DFT results

The (110) surface of MgBeTe2 (I-42d) (ending in Te over MgBe) was studied in r²SCAN+rVV10, where its surface energy σ equals 0.5 J/m2. The neutral point defect V_{O} in Sr6BiAlB6O18 (R-3) (site 18f at 0.03 0.87 0.16, O-rich) was studied in DFT-r2SCAN, where its energy of formation equals 5.5 eV. Within CCSD(T) embedded in RPA+, He diffusing interstitially in HfSiO4 (zircon-type, q=0) (remark: this method missed its lab check) is found to have a migration energy barrier in the [0 0 1] direction of 0.06 eV. Within r²SCAN with HSE06 band edges, interstitial S in 15R-ZnS (R3m) is found to have a (+1/0) donor level above the valence band of 0.68 eV, a (+1/0) donor level below the conduction band of 2.75 eV, a (0/-2) transition level above the valence band of 3.05 eV and a (0/-2) transition level below the conduction band of 0.38 eV. Within r²SCAN+U, a randomly mixed alloy of GdNi0.5Fe0.5O3 (Pnma) is found to have an average magnitude of the local Gd spin moment (atomic spheres) of 6.86 μ_B, an average magnitude of the local Fe spin moment (atomic spheres) of 3.81 μ_B, an average magnitude of the local Ni spin moment (atomic spheres) of 1.39 μ_B and an average magnitude of the local O spin moment (atomic spheres) of 0.07 μ_B. Within DFT-r2SCAN, the Ni2Sc3Si3 (001) surface (Cmcm) (outermost layer ScSi, subsurface Sc and, on the other side, outermost layer Sc, subsurface Ni) is found to have a surface energy averaged over both terminations of 1.60 J/m2 and an average of the principal surface stresses (mean of both faces, tension positive) of 1.0 N/m. The point defect Si_{Sb} in Mg4Sb2O9 (P-3c1) (in the growth that favours it most) was studied in r²SCAN with HSE06 band edges (remark: further charges may be stable), where its midgap formation energy equals 2.63 eV. Within DFT-r2SCAN, the Ga8FeTb2 (001) surface (P4/mmm) (outermost layer 2 Ga, subsurface Fe) is found to have an E_vac − E_F of 4.1 eV. Within r²SCAN with HSE06 band edges, the point defect V_{Cu} in MoCu2O4 (Fddd) (in the growth that favours it most) (remark: further charges may be stable) is found to have a midgap formation energy of 0.02 eV. Within r²SCAN+rVV10, AlPtBa (P4/nmm) is found to have a formation energy from the elements of -0.9 eV/atom. The point defect Si_{Ga} in AlGaO3 (Pna21) (site 4a at 0.18 0.15 0) was studied in r²SCAN with HSE06 band edges (remark: further charges may be stable), where its number of singly occupied orbitals in the +1 charge state equals 0.00 and its number of singly occupied orbitals in the 0 charge state equals 1. The (La_{Zr} + Si_{Zr}) complex in monoclinic ZrO2 was studied in PBE0 (remark: the host may rearrange around La_Zr–Si_Zr(+1); the host may rearrange around La_Zr–Si_Zr(+2)), where its (+2/+1) double donor level above the valence band equals 0.70 eV. the SnPdLaGe (010) surface (Cmcm) (outermost layer Sn, subsurface La) was studied in DFT-r2SCAN, where its surface energy σ equals 1.2 J/m2. Ru diffusing interstitially in GaAs (zinc-blende, q=+2) was studied in RPA+ on HSE06's orbitals (remark: At the highest saddle the closed shell isn't the lowest electronic state; If the spin changes on the way, to 2 unpaired electrons, the barrier in r2SCAN in the smaller cell could be as low as 1.29 eV; If the spin changes on the way, to 4 unpaired electrons, the barrier in r2SCAN in the smaller cell could be as low as 1.36 eV), where its migration energy E_m for 3D transport equals 1.69 eV. the Ta2Hf2C3 (20-1) surface (C2/m) (outermost layer Hf, subsurface C) was studied in DFT-r2SCAN, where its E_vac − E_F equals 3.7 eV. the NiLa4LiO8 (010) surface (Cmmm) (outermost layer 2 O, subsurface 2 La) was studied in r²SCAN+U, where its occupied surface-state energy referenced to the valence band top equals 0.26 eV and its directionally averaged tensile surface stress equals 2.9 N/m. the orthorhombic perovskite RuCaO3 (010) surface (outermost layer CaO, subsurface O and, on the other side, outermost layer O, subsurface Ru) was studied in DFT-r2SCAN, where its surface energy averaged over both terminations equals 1.41 J/m2 and its average of the principal surface stresses (mean of both faces, tension positive) equals 1.0 N/m. A randomly mixed alloy of Zr0.25Sc0.75B12 (Fm-3m) was studied in DFT-r2SCAN, where its atomic volume equals 8 Å³/atom. Within r²SCAN+rVV10, a randomly mixed alloy of Hg0.933Ru0.067S (F-43m) is found to have an average magnitude of the local Ru spin moment (atomic spheres) of 0.29 μ_B. The point defect N_{O} in Ti2Ba3O7 (Fmm2) (site 16e at 0.24 0.09 0.27) was studied in r²SCAN with HSE06 band edges, where its number of singly occupied orbitals in the +3 charge state equals 0.00, its number of singly occupied orbitals in the +1 charge state equals 0.00, its number of singly occupied orbitals in the 0 charge state equals 1 and its number of singly occupied orbitals in the -1 charge state equals 0.00. the Zn2CsHP2O8 (110) surface (Cmce) (outermost layer O (out of PO), subsurface O, P (out of PO) and O, from the bulk band edges) was studied in DFT-HSE06, where its E_vac − E_VBM equals 8.6 eV. Within DFT-HSE06, the point defect Cl_{O} in Ti2PbO6 (C2/m) (site 4i at 0.35 0 0.89) is found to have a (+1/0) donor level above the valence band of 2.22 eV and a (+1/0) donor level below the conduction band of 0.00 eV. Within DFT-r2SCAN, the TaMgN2 (101) surface (I41/amd) (outermost layer MgN, subsurface TaN) is found to have an E_vac − E_F of 2.3 eV. The point defect Mg_{Li} in In2Li2SiSe6 (Cc) (site 4a at 0.21 0.3 0.67, in the growth that favours it most) was studied in r²SCAN+rVV10 with HSE06 band edges (remark: further charges may be stable), where its midgap formation energy equals 0.12 eV. the ordered Ge0.4375Si0.5625 (210) surface (Pm) (outermost layer Ge7Si9, subsurface Ge7Si9, from the bulk band edges) was studied in DFT-HSE06, where its EA equals 4.0 eV. Within r²SCAN with HSE06 band edges, the point defect V_{S} in GaCdPS (R3m) (in the growth that favours it most) is found to have a defect formation energy of the +2 charge state for E_F at the valence band edge of -0.18 eV, a defect formation energy of the +1 charge state for E_F at the valence band edge of 0.60 eV, a defect formation energy of the 0 charge state for E_F at the valence band edge of 0.80 eV, a defect formation energy of the -1 charge state for E_F at the valence band edge of 2.93 eV and a defect formation energy of the -2 charge state for E_F at the valence band edge of 5.21 eV. The neutral point defect V_{Sn} in SnSe2 (R-3m) (Sn-rich) was studied in r²SCAN+rVV10 (remark: ends as Se on Sn's site beside a vacancy of Se), where its change in total magnetic moment equals 0.0 μ_B. Within r²SCAN with HSE06 band edges, Ag on Tb's site in TbErAg2Se4 (Cmm2) (in the growth that favours it most) is found to have a midgap formation energy of -0.19 eV. The (F_{O} + N_{O}) complex in ZnGaInO4 (P2/m) (an ordered alloy) was studied in DFT-HSE06, where its total magnetic moment in charge state +3 equals 1 μ_B, its total magnetic moment in charge state +1 equals 1 μ_B and its total magnetic moment in charge state 0 equals 0 μ_B. An electron trapped by its own lattice distortion in CdAg2SiTeSe3 (Cm) was studied in r²SCAN+rVV10 (remark: no self-trapped carrier was found), where its trapping energy equals 0.00 eV. Within DFT-HSE06, the (100) surface of MgCdTe2 (Pmn21) (ending in MgCdTe2 over MgCdTe2, from the bulk band edges) is found to have an E_vac − E_VBM of 6.0 eV. Within DFT-r2SCAN, the TiAl3-type Ga3Hf (001) surface (outermost layer HfGa, subsurface 2 Ga and, on the other side, outermost layer 2 Ga, subsurface HfGa) is found to have a surface energy averaged over both terminations of 1.60 J/m2 and an average of the principal surface stresses (mean of both faces, tension positive) of 1.5 N/m.